{"compound": "free-standing (1̄11) slab of monoclinic (P21/c) HfO₂ with 2 cation layers", "system": "relaxed in-plane lattice parameters, as-cut surface areas, clean surfaces", "method": "r2SCAN+rVV10", "remark": "this method missed its lab check", "interlayer relaxation between cation layers 1 and 2 relative to the bulk (numbered from the surface, averaged over both faces) [%]": 2.8}
{"compound": "t-Hf₀.₅Zr₀.₅O₂ (101) slab in vacuum (P42/nmc, 8 cation layers)", "system": "indexed on a 3.6 × 3.6 × 5.2 Å cell, Hf and Zr in alternate planes, in-plane lattice relaxed, with areas as cut, bare", "method": "r2SCAN+rVV10", "remark": "this method missed its lab check", "interlayer relaxation between cation layers 1 and 2 relative to the bulk (numbered from the surface with the higher vacuum level) [%]": 1.0, "interlayer relaxation between cation layers 2 and 3 relative to the bulk (numbered from the surface with the higher vacuum level) [%]": 3.2, "interlayer relaxation between cation layers 3 and 4 relative to the bulk (numbered from the surface with the higher vacuum level) [%]": 3.9, "interlayer relaxation between cation layers 4 and 5 relative to the bulk (numbered from the surface with the higher vacuum level) [%]": 4.1, "interlayer relaxation between cation layers 5 and 6 relative to the bulk (numbered from the surface with the higher vacuum level) [%]": 3.9, "interlayer relaxation between cation layers 6 and 7 relative to the bulk (numbered from the surface with the higher vacuum level) [%]": 3.3}
{"compound": "free-standing ZrO₂ slab (parent phase: polar orthorhombic Pca21, orientation: (011), cation layers: 8)", "system": "polar c direction, ε_∥ = +3% (biaxial), each 40 Å² cell carrying 1 extra OH⁻ on its positive surface and 1 extra H⁺ on its negative surface", "method": "r2SCAN+rVV10", "remark": "not checked against measurements", "relaxation of the metal-layer spacing d_1,2 compared with the bulk crystal (first layer on the positive side of the polarization) [%]": -24.6, "relaxation of the metal-layer spacing d_2,3 compared with the bulk crystal (first layer on the positive side of the polarization) [%]": 12.7, "relaxation of the metal-layer spacing d_3,4 compared with the bulk crystal (first layer on the positive side of the polarization) [%]": -4.8, "relaxation of the metal-layer spacing d_4,5 compared with the bulk crystal (first layer on the positive side of the polarization) [%]": 4.6, "relaxation of the metal-layer spacing d_5,6 compared with the bulk crystal (first layer on the positive side of the polarization) [%]": -4.7, "relaxation of the metal-layer spacing d_6,7 compared with the bulk crystal (first layer on the positive side of the polarization) [%]": 7.7}